DFT results

According to transition-state theory on r2SCAN+rVV10, the reaction Hf(NMe2)4 → Hf(NMe2)3* + NMe2* (Hf(NMe2)4 = tetrakis(dimethylamido)hafnium) at a full inhibitor layer of methanethiol (bound by MeSH → CH3S* + ½ H2; 6.3 per nm²) on Ru (0001), bare (10 Pa gas pressure, 1.57 nm² cell) (remark: not checked against measurements; an unconfirmed saddle; the inhibitors move aside, over an unknown barrier; with estimated vibrations) has a base-10 logarithm of the Arrhenius A factor for reaction from the adsorbed precursor state in s⁻¹ at 250 °C of 8.6 and a log10 k_fwd (k_fwd in s⁻¹, adsorbed reactant) at 250 °C of -10.9.
At the transition-state theory on r2SCAN+rVV10 level, the reaction O-H* + HfCp(NMe2)3 → O-Hf(C5H5)(NMe2)2* + HNMe2 (HfCp(NMe2)3 = (cyclopentadienyl)tris(dimethylamido)hafnium) at a full inhibitor layer of methanesulfonic acid (bound by MeSO3H + OH* → CH3SO3* + H2O; 4.2 per nm²) on non-crystalline HfO2 with 6.7 surface OH groups per square nanometer (10 Pa gas pressure, 1.19 nm² cell) (remark: not checked against measurements; a higher saddle may lie on the way; an unconfirmed saddle; one patch of a glass that a learned potential made; with estimated vibrations) shows a base-10 logarithm of the Arrhenius A factor for reaction from the adsorbed precursor state in s⁻¹ at 250 °C of 8.1 and a log10 k_fwd (k_fwd in s⁻¹, adsorbed reactant) at 250 °C of -16.5.
At the transition-state theory on r2SCAN+rVV10 level, the reaction O-H* + Mo(C6H6)2 → O-Mo(C6H6)(C6H6·H)* at a full inhibitor layer of bis(dimethylamino)dimethylsilane (bound by SiMe2(NMe2)2 + H* → SiC4H12N* + C2H7N; 2.1 per nm²) on non-crystalline SiO2 with 4.1 surface OH groups per square nanometer (10 Pa gas pressure, 1.45 nm² cell) (remark: not checked against measurements; one patch of a glass that a learned potential made; the slab has a lower form; with estimated vibrations) shows a base-10 logarithm of the Arrhenius A factor for reaction from the adsorbed precursor state in s⁻¹ at 250 °C of 12.0 and a log10 k_fwd (k_fwd in s⁻¹, adsorbed reactant) at 250 °C of -10.0.
At the transition-state theory on r2SCAN+rVV10 level, the reaction aniline → C6H6N* + H* (by C-H scission) on Co (0001), bare (10 Pa gas pressure, 0.84 nm² cell) (remark: this method missed its lab check on sticking probabilities; with estimated vibrations) shows a base-10 logarithm of the Arrhenius A factor for reaction from the adsorbed precursor state in s⁻¹ at 250 °C of 13.5 and a log10 k_fwd (k_fwd in s⁻¹, adsorbed reactant) at 250 °C of 3.6.
At the transition-state theory on r2SCAN+rVV10 level, the reaction N-H* + Ru(C6H6)(chd) → N-Ru(C6H6)(chd·H)* (Ru(C6H6)(chd) = (benzene)(1,3-cyclohexadiene)ruthenium) at a full inhibitor layer of acetylacetone (enol) (bound by Hacac + NH2* → C5H7O2* + NH3; 3.4 per nm²), less one molecule per cell, on amorphous Si3N4 with 4.3 NH2 and 4.3 NH per nm² (1.16 nm² cell, gas at 10 Pa) (remark: not checked against measurements; a spectator ligand has slipped on or left its metal; an unconfirmed saddle; its edge-sharing tetrahedra may be unusually reactive; one patch of a glass that a learned potential made; the slab has a lower form; with estimated vibrations) shows a base-10 logarithm of the Arrhenius A factor for reaction from the adsorbed precursor state in s⁻¹ at 250 °C of 13.3 and a log10 k_fwd (k_fwd in s⁻¹, adsorbed reactant) at 250 °C of -11.0.
At the transition-state theory on r2SCAN+rVV10 level, the reaction [C4H4N]* + MoO2Cl2 → Cl* + [C4H4N]MoO2Cl at a full inhibitor layer of pyrrole (bound by pyrrole + OH* → C4H4N* + H2O; 2.7 per nm²) on amorphous Al2O3 with 7.2 OH per nm² (1.11 nm² cell, gas at 10 Pa) (remark: not checked against measurements; one patch of a glass that a learned potential made; the slab has a lower form; with estimated vibrations) shows a base-10 logarithm of the Arrhenius A factor for reaction from the adsorbed precursor state in s⁻¹ at 400 °C of 12.7 and a log10 k_fwd (k_fwd in s⁻¹, adsorbed reactant) at 400 °C of 2.3.
According to transition-state theory on r2SCAN+rVV10, the reaction Mo(NMe2)4 → Mo(NMe2)3* + NMe2* (Mo(NMe2)4 = tetrakis(dimethylamido)molybdenum) at a full inhibitor layer of aniline (bound by aniline → C6H6N* + ½ H2; 2.0 per nm²) on W (110), bare (10 Pa gas pressure, 1.48 nm² cell) (remark: not checked against measurements; its electronic state is in doubt; with estimated vibrations) has a base-10 logarithm of the Arrhenius A factor for reaction from the adsorbed precursor state in s⁻¹ at 250 °C of 8.6 and a log10 k_fwd (k_fwd in s⁻¹, adsorbed reactant) at 250 °C of -8.8.
At the transition-state theory on r2SCAN+rVV10 level, the reaction MoCl5 → MoCl5* (between the inhibitors) at a full inhibitor layer of methanethiol (bound by MeSH → CH3S* + ½ H2; 6.2 per nm²) on bare (100) face of TiN (10 Pa gas pressure, 1.78 nm² cell) (remark: not checked against measurements; from a constrained structure, not a true saddle; its electronic state is in doubt; the adsorbed precursor is ionized, so this holds only at about one per cell; the top may be a constrained point on the way into the layer; with estimated vibrations) shows a base-10 logarithm of the Arrhenius A factor for reaction from the adsorbed precursor state in s⁻¹ at 400 °C of 12.2 and a log10 k_fwd (k_fwd in s⁻¹, adsorbed reactant) at 400 °C of 9.5.